Calculated properties

HSE run on 3C-SiC (space group F-43m), Ti on C's site, charge +2, Ti relaxed off the site, like an interstitial beside a vacancy (remark: from a small supercell, whose images affect the defect strongly) finished: distance from Ti to C (the 3 nearest C among the neighbors of Ti and of its starting site) = 2.07 Å, stretching force constant between Ti and C (the 3 nearest C among the neighbors of Ti and of its starting site) = 9.0 eV/Å², distance from Ti to Si (the 3 nearest Si among the neighbors of Ti and of its starting site) = 2.28 Å, stretching force constant between Ti and Si (the 3 nearest Si among the neighbors of Ti and of its starting site) = 15.7 eV/Å², distance from Ti to Si (the 4th nearest Si among the neighbors of Ti and of its starting site) = 3.16 Å, stretching force constant between Ti and Si (the 4th nearest Si among the neighbors of Ti and of its starting site) = -0.3 eV/Å²